r2SCAN predicts that intermetallic HfPd5In2 in I4/mmm has an absolute value of the nuclear quadrupole coupling constant of indium of 119 MHz and a highest ν_NQR(In) of 19.9 MHz. r2SCAN predicts that Ca2GaSbO6 in P2_1/c has an absolute value of the nuclear quadrupole coupling constant of gallium of 2.59 MHz, a highest ν_NQR(Ga) of 1.32 MHz, an electric field gradient V_zz at Sb of -1.24 ×10²¹ V/m², an EFG asymmetry parameter η at the Sb site of 0.86, an absolute value of the nuclear quadrupole coupling constant of antimony of 16.2 MHz and a highest ν_NQR(Sb) of 4.39 MHz. r2SCAN+rVV10 gives MgS2O6·6H2O in P-1 an absolute value of the nuclear quadrupole coupling constant of sulfur of 1.08 MHz and a highest ν_NQR(S) of 0.554 MHz. r2SCAN+U gives CsSrUBr6 in P-31c an absolute value of the nuclear quadrupole coupling constant of strontium of 5.20 MHz, a highest ν_NQR(Sr) of 0.867 MHz, an electric field gradient V_zz at Br of -6.16 ×10²¹ V/m², an EFG asymmetry parameter η at the Br site of 0.85, an absolute value of the nuclear quadrupole coupling constant of bromine of 46.0 MHz and a highest ν_NQR(Br) of 25.6 MHz. r2SCAN+rVV10 predicts that Cs2SbBr5 in I4mm has an absolute value of the nuclear quadrupole coupling constant of antimony of 184 MHz and a highest ν_NQR(Sb) of 55.1 MHz. r2SCAN+rVV10 predicts that Rb2HfBrCl5 in I4mm has an absolute value of the nuclear quadrupole coupling constant of hafnium of 421 MHz, a highest ν_NQR(Hf) of 90.3 MHz, an electric field gradient V_zz at Br of 11.4 ×10²¹ V/m², an EFG asymmetry parameter η at the Br site of 0.00, an absolute value of the nuclear quadrupole coupling constant of bromine of 85.2 MHz and a highest ν_NQR(Br) of 42.6 MHz. r2SCAN predicts that intermetallic Hf2TaFe3 in P4/mmm has an absolute value of the nuclear quadrupole coupling constant of tantalum of 347 MHz and a highest ν_NQR(Ta) of 74.2 MHz. r2SCAN+rVV10 predicts that Rb3Sc3NpS8 in R-3m has an absolute value of the nuclear quadrupole coupling constant of scandium of 2.44 MHz and a highest ν_NQR(Sc) of 0.475 MHz. r2SCAN gives intermetallic La3PdPt2Sn3 in P-62m an absolute value of the nuclear quadrupole coupling constant of palladium of 17.1 MHz, a highest ν_NQR(Pd) of 5.13 MHz, an electric field gradient V_zz at Sn of 10.2 ×10²¹ V/m² and an EFG asymmetry parameter η at the Sn site of 0.45. r2SCAN+rVV10 predicts that Sr3CaBr6Cl2 in C2/m has an absolute value of the nuclear quadrupole coupling constant of chlorine of 7.09 MHz and a highest ν_NQR(Cl) of 3.76 MHz. r2SCAN gives intermetallic Co2ZnAl3 in P4/mmm an absolute value of the nuclear quadrupole coupling constant of zinc of 6.28 MHz and a highest ν_NQR(Zn) of 1.88 MHz. r2SCAN predicts that Sr2TiSnO6 in C2/m has an absolute value of the nuclear quadrupole coupling constant of titanium of 2.02 MHz, a highest ν_NQR(Ti) of 0.429 MHz, an electric field gradient V_zz at Sn of 0.63 ×10²¹ V/m² and an EFG asymmetry parameter η at the Sn site of 0.43. r2SCAN predicts that intermetallic ZrNi2Cu in Pmmn has an absolute value of the nuclear quadrupole coupling constant of nickel of 3.47 MHz, a highest ν_NQR(Ni) of 1.76 MHz, an electric field gradient V_zz at Cu of 4.70 ×10²¹ V/m², an EFG asymmetry parameter η at the Cu site of 0.24, an absolute value of the nuclear quadrupole coupling constant of copper of 25.0 MHz and a highest ν_NQR(Cu) of 12.6 MHz. r2SCAN gives HfTiGe4 in Amm2 an absolute value of the nuclear quadrupole coupling constant of titanium of 2.78 MHz and a highest ν_NQR(Ti) of 0.567 MHz. r2SCAN gives the potassium beryllium chromium sulfide KBeCrS3 in Cmcm an absolute value of the nuclear quadrupole coupling constant of beryllium of 0.312 MHz, a highest ν_NQR(Be) of 0.167 MHz, an electric field gradient V_zz at Cr of 3.60 ×10²¹ V/m², an EFG asymmetry parameter η at the Cr site of 0.32, an absolute value of the nuclear quadrupole coupling constant of chromium of 13.1 MHz and a highest ν_NQR(Cr) of 6.65 MHz. r2SCAN gives intermetallic ScCuAg in P4/nmm an absolute value of the nuclear quadrupole coupling constant of copper of 3.67 MHz, a highest ν_NQR(Cu) of 1.84 MHz, an electric field gradient V_zz at Ag of -6.19 ×10²¹ V/m² and an EFG asymmetry parameter η at the Ag site of 0.00.